First-principles data

crystal  space group  experiment  theory  electron effective mass [m_e]
Rb2NaReO4 (rubidium sodium rhenium oxide)  I-4  -  r²SCAN  1.80
Ag6Se2ClF  R3  -  r²SCAN  0.41
Li5TcO5  C2/m  -  r²SCAN  2.20
TiS2 (titanium sulfide)  P63/mmc  TiS2 (C6 (CdI2 type), P-3m1): electron mass = 1.5 m_e (9e+20 carriers per cm³, 298 K, n-type, slightly Ti-rich)  r2SCAN+rVV10  0.62
C9H6Cl4N4O2  P-1  -  r2SCAN+rVV10  5.90
C14H10FNO2  P-1  -  r2SCAN+rVV10  2.30
LiPaCSe  R-3m  -  r²SCAN  1.30
Sc3TaO7  Cmcm  -  r²SCAN  1.50
Rb3PaSn2S6  C2/m  -  r2SCAN+rVV10  38.00
parakeldyshite (Na2ZrSi2O7)  P-1  -  r²SCAN  0.83
TlCaSeI  R3m  -  r2SCAN+rVV10  1.40
Cs2RuCl5F  I4mm  -  r2SCAN+rVV10  40.00